PBEsol predicts that Ca2H3NO6 (P-62m) has an electron band mass of 1.83 m0.